{"compound": "adsorbed MoOBr2 on Mo(110)", "method": "rev-vdW-DF2", "remark": "some starts fell apart, so it may be short-lived", "shortest bond from adsorbate Mo to surface Mo [Å]": 2.42, "shortest bond from adsorbate Br to surface Mo [Å]": 2.77, "shortest bond from adsorbate O to surface Mo [Å]": 2.10, "longest Mo-Br bond length within the adsorbate [Å]": 2.79, "Mo-O bond length within the adsorbate [Å]": 2.32}
{"compound": "thermal ALD of Rh on Rh(211) from [RhCl(PF3)2]2, then B2H6", "system": "doses: 10 Pa for 2 s then 100 Pa for 10 s, with 5 s purges", "method": "a mean-field microkinetic model on optB88-vdW//rev-vdW-DF2 (worse than guessing on published processes)", "remark": "this model missed its lab check; every site acts as a step edge in the model; saturation is unsure, as dense layers rebuild the surface", "lowest temperature of the ALD window (scanned from 50 to 400 °C) [°C]": 50, "highest temperature of the ALD window (scanned from 50 to 400 °C) [°C]": 50}
{"compound": "aqueous reaction CH3COOH + Al(OH)2(NHAl(OH)2(H2O))(H2O) → Al(OH)2(OC(O)(CH3))(H2O) + Al(OH)2(NH2)(H2O)", "system": "undissociated molecules at 1 mol/L in pure water, no explicit solvent", "method": "PBE0-D3(BJ)/SMD//B3LYP-D4", "remark": "checked against only a few measurements", "Gibbs energy of reaction at 25 °C [kJ/mol]": -40.1}
{"compound": "amorphous InGaZnO4 quenched at 3 K/ps", "system": "O atom (bonded to 1 In, 1 Ga and 1 Zn; 2.90 Å from the defect) at an O vacancy holding one H (charge +1; as H on metal; the missing O was bonded to 2 In and 1 Zn; nearest metals Zn at 1.8 Å, In at 2.1 Å, In at 2.1 Å, Ga at 3.3 Å and Zn at 3.5 Å)", "method": "r2SCAN meta-GGA", "remark": "such values missed their lab check; a learned potential made the glass", "quadrupole coupling C_Q of ¹⁷O [MHz]": 5.69, "field-gradient asymmetry η": 0.33}
{"compound": "fragmentation of a free InI molecule into In⁺ + I⁻ by inelastic electron scattering", "method": "B2GP-PLYP-D3(BJ)//ωB97X-D3(BJ)", "remark": "not checked against measurements", "thermochemical threshold energy at 0 K [eV]": 6.13}
{"compound": "alpha-quartz silica", "space_group": "P3221, no. 154", "system": "Al substituting for Si adjacent to As substituting for Si, charge +1, spin 1/2, about C1 symmetry", "method": "r2SCAN on HSE06 geometries", "remark": "HSE06, which gave the structure, may spread the hole too far", "net spin on all the Al atoms [electrons]": -0.01, "net spin on all the As atoms [electrons]": 0.00, "net spin on all the O atoms [electrons]": 1.03, "net spin on all the Si atoms [electrons]": -0.02}
{"compound": "HI adsorbed on bare α-Al2O3(0001)", "system": "coverage 0.73 per nm², intact", "method": "ωB97M-V//r2SCAN+rVV10", "remark": "not checked against measurements; at best metastable, as a reacted form is lower in r2SCAN+rVV10", "adsorption energy (negative if bound) [eV]": -0.54}
{"compound": "gaseous POI", "system": "name: iodooxophosphorus", "method": "ωB97X-D3(BJ)", "P-O distance [Å]": 1.461, "P-I distance [Å]": 2.441, "I-P-O angle [degrees]": 109}
{"compound": "cyclo[CH2CH2CH2CHCH] adsorbed on Si-terminated C54-TiSi2(111)", "method": "detailed balance with unit sticking on rev-vdW-DF2", "remark": "this method missed its lab check on binding energies", "log10 of the desorption rate constant in s⁻¹ (200 °C)": 10.3, "log10 of the desorption rate constant in s⁻¹ (300 °C)": 11.6, "log10 of the desorption rate constant in s⁻¹ (400 °C)": 12.5}
{"compound": "SnS-structured monolayer SnTe", "system": "at +1% biaxial strain, relaxed from a polar start", "method": "DFT-LDA", "remark": "not checked against measurements", "2D stress along the armchair axis (positive if tensile) [N/m]": 0.71, "2D stress along the zigzag axis (positive if tensile) [N/m]": 0.74}
{"compound": "alpha-gallium nitride", "system": "As substituting for N adjacent to a Ga-site vacancy, net spin 1 μB at charge -2 and 0 μB at charge -3", "method": "r2SCAN + one-dimensional multiphonon theory with HSE06 coupling", "remark": "one charge would lose its carrier to a band; such values missed their lab check badly, and real capture can be far faster", "direct multiphonon capture cross-section at 300 K (electron capture at charge -2) [cm²]": 6.2e-23}
{"compound": "wurtzite BeO with Zn on 8.33% of the cation sites", "system": "stress-free, one quasi-random Be44Zn4O48 cell, single domain", "method": "HSE06 hybrid DFT", "remark": "not checked against measurements", "piezoelectric constant d33 [pm/V]": 1.1, "piezoelectric constant d31 [pm/V]": -0.6, "piezoelectric constant d15 [pm/V]": -0.5, "piezoelectric constant d33,f of a clamped film (along c) [pm/V]": 0.81}
{"compound": "HZO (HfZrO4)", "space_group": "Cmmm, no. 65", "system": "In substituting for Hf", "method": "HSE06 hybrid DFT", "remark": "a lower state may be missing; a charge may not be stable; the carriers may be the host's own; the host's gap may be too narrow; not checked against measurements", "transition level above valence band (+1/0) [eV]": 0.20, "transition level below conduction band (+1/0) [eV]": 5.11}
{"compound": "gas-phase dissociative electron attachment e⁻ + SH(OMe) → S(OMe) + H⁻", "method": "ωB97M-V//ωB97X-D3(BJ)", "remark": "not checked against measurements", "thermochemical threshold energy at 0 K [eV]": 2.49}
{"compound": "OH at bare θ-TaN(0001) with Ta termination", "system": "coverage 1.12 per nm², intact", "method": "r2SCAN+rVV10", "remark": "the surface is metastable, as it has a lower form; at best metastable, as a reacted form is lower in r2SCAN+rVV10", "net Bader charge on the adsorbate [e]": -0.70, "work function change on adsorption [eV]": -0.60, "magnitude of the adsorbate's Hirshfeld spin moment [μB]": 0.00}
{"compound": "ZrNi2Si2", "space_group": "I4/mmm, no. 139", "method": "RPBE", "remark": "not checked against measurements", "ballistic conductance per area (across the (001) plane) [×10¹⁵ S/m²]": 0.883, "ballistic conductance per area (across the (100) plane) [×10¹⁵ S/m²]": 0.682, "ballistic conductance per area (across the (110) plane) [×10¹⁵ S/m²]": 0.657, "ballistic conductance per area (across the (101) plane) [×10¹⁵ S/m²]": 0.728, "ballistic conductance per area (across the (111) plane) [×10¹⁵ S/m²]": 0.667, "ballistic conductance per area (mean over all planes) [×10¹⁵ S/m²]": 0.755}
{"compound": "LaZn2Al2", "space_group": "I4/mmm, no. 139", "system": "r2SCAN structure", "method": "HSE06 hybrid DFT", "mean Fermi velocity [×10⁵ m/s]": 9.17}
{"compound": "Ge DB (Ge_2Si back-bonded) near SiO2/relaxed Si0.25Ge0.75(001)", "system": "0.5 Å into the Si0.25Ge0.75 from interface 2, total charge 0, reaction: Ge• + H2O → Ge-OH + H", "method": "LC-ωPBE + transition-state theory with a kT/h prefactor", "remark": "one path at one site in one model; the released atom ends up bonded, not free; not checked against measurements", "log10 of the zero-point-corrected forward rate per second (at 125 °C)": -5.7, "log10 of the zero-point-corrected forward rate per second (at 400 °C)": 2.1, "log10 of the zero-point-corrected reverse rate per second (at 125 °C)": 0.7, "log10 of the zero-point-corrected reverse rate per second (at 400 °C)": 5.9}
{"compound": "elementary step Mo(NH2)Br* → MoBr* + NH2* on the Mo/N termination of β-Mo2N(001)", "method": "harmonic transition-state theory on RPBE//rev-vdW-DF2", "remark": "the program warned about an electronic state", "log10 of the forward rate constant in s⁻¹ (200 °C)": 0.4, "log10 of the forward rate constant in s⁻¹ (300 °C)": 2.6, "log10 of the forward rate constant in s⁻¹ (400 °C)": 4.2, "log10 of the backward rate constant in s⁻¹ (300 °C, per site at unit coverages)": 7.1}
{"compound": "clean W(110) surface", "system": "reaction [C4H9N]H* + HfCl4 → [C4H9N]HfCl3* + HCl at a full inhibitor layer of butylamine (bound by BuNH2 → C4H10N* + ½ H2; 6.1 per nm²), less one molecule per cell,, 1.48 nm² cell, gas at 10 Pa", "method": "transition-state theory on rev-vdW-DF2//r2SCAN+rVV10", "remark": "not checked against measurements; from a constrained structure, not a true saddle; the top may be a constrained point on the way into the layer; with estimated vibrations", "Arrhenius activation energy of the reaction from the adsorbed state (250 °C) [eV]": 2.24, "log10 of the rate constant of the reaction from the adsorbed state in s⁻¹ (250 °C)": -9.4, "log10 of the reaction probability per collision (250 °C)": -23.6}
{"compound": "formation of SiH3(NH2) and SiF(OH)(NHSiH3)2 from HF and Si(OH)(NHSiH3)3 in aqueous solution", "system": "undissociated molecules at 1 mol/L in pure water, no explicit solvent", "method": "DLPNO-CCSD(T)/CBS//B3LYP-D4 plus ωB97M-V/SMD solvation", "remark": "checked against only a few measurements; the continuum hydrates HF too weakly", "Gibbs energy of reaction at 25 °C [kJ/mol]": -74.7}
{"compound": "wurtzite-type AlN with zinc substituted on 8.33% and zirconium on 8.33% of the cation sites", "system": "(0001) film at -2% biaxial strain, one quasi-random Al40Zn4Zr4N48 cell", "method": "r2SCAN meta-GGA", "remark": "the same calculation in r2SCAN+rVV10 missed its lab check", "electromechanical coupling kt² [%]": 4.6}
{"compound": "amorphous-phase In2O3", "system": "O atom (bonded to 4 In; 2.96 Å from the defect) at interstitial H (charge -1; as H on metal; nearest metals In at 1.8 Å, In at 1.9 Å, In at 3.2 Å, In at 3.3 Å and In at 3.4 Å)", "method": "LAK on r2SCAN geometries", "remark": "such values missed their lab check; a learned potential made the glass; usually not the lowest form at this charge; includes a lasting rearrangement of the glass", "quadrupole coupling C_Q of ¹⁷O [MHz]": 2.43}
{"compound": "HfO2(001) (monoclinic, clean surface)", "system": "S atom (in SH; bonded to H, and to Hf of the surface; accepting an H bond from O) of reacted H2S (split into SH (on Hf) and H (on O)), coverage 0.95 per nm²", "method": "HSE06 ΔSCF on r2SCAN+rVV10 geometries", "remark": "not checked against measurements; the surface is metastable, as it has a lower form; other products may be lower", "core-level S 2p3/2 binding-energy shift (relative to S bonded to 2 H in gaseous H2S) [eV]": -2.47}
{"compound": "hydrogen-terminated silicon (111) with one hydrogen atom on every surface atom", "system": "band of the skeletal bend at Mo bonded to Cl, two O and Si (mixed with the motion of the slab's own bonds; Mo-Cl stretch of Cl bonded to Mo; one mode per cell) at the reacting site after the step Si-H* + MoO2Cl2 → Si-MoO2Cl* + HCl, 1.2 nm² cell", "method": "rev-vdW-DF2", "remark": "the product may have lower forms; less sure, as it couples to atoms that were held", "harmonic wavenumber [cm-1]": 308}
{"compound": "gallium antimonide (GaSb)", "space_group": "F-43m, no. 216", "system": "1/2[1-10](111) slip, in the shuffle set, under 3% compressive strain along the plane's normal, counting the work against that constant stress", "method": "LDA on r2SCAN geometries", "remark": "not checked against measurements", "unstable stacking fault energy (also relaxed sideways) [mJ/m²]": 780}
{"compound": "Al2O3 on cation-terminated In0.5Ga0.5As(001)", "system": "O atom (bonded to 2 Al at 1.75 to 1.91 Å and 1 Ga at 2.00 Å; 4.4 Å from the defect's centre; 2.5 Å into the amorphous Al2O3 from the interface) at an As vacancy (charge +1; 1.9 Å into the In0.5Ga0.5As from the interface) in a stack", "method": "PBEsol ΔSCF on HSE06 geometries", "remark": "atoms' shifts narrowly missed their lab check; one small model of the interface; the alloy is an ordered stand-in", "core-level O 1s binding-energy shift (relative to the mean line inside the amorphous Al2O3 without the defect) [eV]": -0.58, "initial-state part of the O 1s shift (relative to the mean line inside the amorphous Al2O3 without the defect) [eV]": 0.23, "final-state (screening) part of the O 1s shift (relative to the mean line inside the amorphous Al2O3 without the defect) [eV]": -0.81}
{"compound": "Si2N2O", "space_group": "Cmc21", "system": "O on N's site, in its lowest form at each charge", "method": "DD-r2SCAN", "remark": "not checked against measurements", "lowest principal value of the elastic dipole (positive if it expands the crystal) (charge +1, Fermi level at the valence band top) [eV]": -7.1, "middle principal value of the elastic dipole (positive if it expands the crystal) (charge +1, Fermi level at the valence band top) [eV]": -5.1, "highest principal value of the elastic dipole (positive if it expands the crystal) (charge +1, Fermi level at the valence band top) [eV]": -2.1}
{"compound": "amorphous 1:3:2 indium-gallium-zinc oxide", "system": "In atom (bonded to 6 O at 2.08 to 2.25 Å), defect-free, quenched sample 7", "method": "r2SCAN with semicore states", "remark": "such values missed their lab check, which had only other elements; a learned potential made the glass", "quadrupole coupling C_Q of ¹¹⁵In [MHz]": 204}
{"compound": "an adlayer of atomic Si on Ni/Si-terminated NiSi(111)", "system": "1.16 nm² cell", "method": "optB88-vdW//rev-vdW-DF2", "remark": "not checked against measurements; lies above a mixture of thinner and denser layers in rev-vdW-DF2", "mean formation energy per adsorbate (3.5 per nm², against SiH4(g) and H2(g)) [eV]": -0.33, "mean formation energy per adsorbate (5.2 per nm², against SiH4(g) and H2(g)) [eV]": -0.12, "mean formation energy per adsorbate (7.8 per nm², against SiH4(g) and H2(g)) [eV]": -0.04, "mean formation energy per adsorbate (10.4 per nm², against SiH4(g) and H2(g)) [eV]": -0.04}
{"compound": "Co(cyclo[CCHCHCHCH]) adsorbed on Al/Co-terminated CoAl(110)", "method": "RPBE//rev-vdW-DF2", "remark": "the same calculation in rev-vdW-DF2 missed its lab check", "formation energy (against Co(s), CH4(g) and H2(g)) [eV]": 7.21}
{"compound": "silicon carbide (SiC)", "space_group": "P63mc, no. 186", "system": "He occupying an interstitial site at a (4,1) stacking fault lying in the (0001) plane, 4H polytype, Zhdanov numbers counted towards the Si face, charge 0, relative to its lowest site in the bulk", "method": "HSE06 on r2SCAN geometries (VASP)", "remark": "not checked against measurements", "site energy (0.9 Å from the fault's middle towards the cation face, beside 4 Si) [eV]": 0.567, "site energy (3.7 Å from the fault's middle towards the cation face, beside 3 Si and 3 C) [eV]": -0.009}